According to RPBE on rescaled r2SCAN geometries, P in an interstitial position in HfN (space group Fm-3m) (host N forced off its site and replaced there by P, exposed to 1 bar P2 gas, compound formation suppressed) (remark: not checked against measurements; the small cell strains the interstitial, raising its energy) has a log₁₀ ceq (dissolved P atoms per host atom, T = 100 °C) of -75.5, a log₁₀ ceq (dissolved P atoms per host atom, T = 400 °C) of -43.9 and a log₁₀ ceq (dissolved P atoms per host atom, T = 800 °C) of -29.2.

At the RPBE on rescaled r2SCAN geometries level, P in an interstitial position in RuO2 (space group P4_2/mnm) (p(P2) = 1 bar, compound formation neglected) (remark: not checked against measurements; run without spin, though r2SCAN would give the crystal moments) shows a log₁₀ ceq (dissolved P atoms per host atom, T = 400 °C) of -2.2 and a log₁₀ ceq (dissolved P atoms per host atom, T = 800 °C) of -3.3.